Computed values

1. clean Si(100)-p(2×2) (buckled dimers) + 0.8 HBr/nm², recoil ejection of H from the surface, individual trajectory of hydrogen recoiling perpendicularly outward from 0.63 Å below the slab's highest atom, initial kinetic energy 3.687 eV, 1 H–Si bond to the surface, 0 K, 1.18 nm² cell: r²SCAN molecular dynamics magnetic moment from the spin density inside the H's atomic spheres at a simulation time of 2.14 fs 0.00 μ_B, magnetic moment from the spin density inside the H's atomic spheres at a simulation time of 4.96 fs 0.00 μ_B, magnetic moment from the spin density inside the H's atomic spheres at a simulation time of 9.22 fs 0.32 μ_B, magnetic moment from the spin density inside the H's atomic spheres at a simulation time of 15.28 fs 0.36 μ_B